Computed values

the gas-phase reaction BiMe2(NHtBu) → BiMe2 + NHtBu by ωB97M(2)//PBE0-D3(BJ) (remark: not checked against measurements) → BDE at 298 K 218.7 kJ mol⁻¹
gas-phase reaction Co(acac)3 + HF → CoF(acac)2 + Hacac, acac: acetylacetonato by r2SCAN-D4//PBE0-D3(BJ) (remark: not checked against measurements; the saddle lies below the separated products; the products need a change of spin; the barrier from the reactants' complex may be much higher) → single-step enthalpy barrier at 298 K from separated reactants 95.6 kJ mol⁻¹
hydrogen-terminated 4H-SiC(0001) surface, reaction H* + H* → H2(g) (recombinative desorption) at two neighbouring top atoms (Si-H and Si-H), 0.98 nm² supercell by RPBE//r2SCAN+rVV10 (remark: r2SCAN+rVV10 missed its lab check on barriers; a spin crossing wasn't calculated) → activation barrier 2.96 eV, energetic span of the reaction path, desorption included (largest rise from any state to a later one) 2.96 eV
gas-phase dissociative electron attachment e⁻ + nPrSH → CH2CH2SH + CH3⁻, parent molecule: 1-propanethiol by B2GP-PLYP-D3(BJ)//ωB97X-D3(BJ) (remark: not checked against measurements) → 0 K thermochemical threshold energy 3.70 eV
amorphous-phase SiO₂, reaction Si-O + NH3 → Si-NH2 + H-O of one molecule with one Si-O bond, a single typical 1.63 Å bond between the attacked Si (bound to 4 O) and the leaving O (bound to 2 Si, bond angle 126°) by r2SCAN on r2SCAN+rVV10 geometries (remark: the same calculation in r2SCAN+rVV10 missed its lab check on reaction energies; a learned potential made the glass) → E(product) − E(empty glass) − E(free molecule) 1.31 eV
two-atom system of uncharged He and Zn in free space, for the lowest-energy unrestricted determinant found by scalar-relativistic r2SCAN → ⟨S²⟩ value at R = 0.05 Å 2.01, ⟨S²⟩ value at R = 0.07 Å 2.00, ⟨S²⟩ value at R = 0.1 Å 2.00, ⟨S²⟩ value at R = 0.125 Å 2.00, ⟨S²⟩ value at R = 0.15 Å 2.00, ⟨S²⟩ value at R = 0.2 Å 2.00
(301) twin interface in NiSi (MnP type) by PBEsol (remark: not checked against measurements) → work of separation per unit area 4.27 J m-2
non-crystalline Al₂O₃ carrying 7.2 OH per nm² of surface, N atom (bonded to 2 C and Mo; accepting an H bond from O; one of 2 alike) of intact adsorbed Mo(NMe2)4, surface coverage 0.90 nm⁻² by HSE06 ΔSCF on r2SCAN+rVV10 geometries (remark: its lab check passed, but had no case like this; one small patch, and a learned potential made the glass; the surface is metastable, as it has a lower form; at best metastable, as a reacted form is lower) → N 1s core ionization energy (relative to the vacuum level of the surface with no adsorbate, calibrated using one experimental peak) 403.42 eV